Simulation summary

Calculations on an O atom (bonded to 2 In and 1 Ga at 1.81 to 2.20 Å) in amorphous InGaZnO4 (cooled at 3 K/ps) (defect-free, quenched sample 4) with r2SCAN with semicore states (remark: such values missed their lab check; a learned potential made the glass) yield a quadrupole coupling C_Q of ¹⁷O of 3.60 MHz.